DFT results

Q: What does DFT (PBE) give for TiSi2O6 [C2] (-3.6% [010] uniaxial strain)?
A: The hole mass (harmonic mean over directions) is 2.696 m_e, the energy relative to the unstrained cell is 3.825 meV/atom and the uniaxial stress, positive in tension is -1.899 GPa.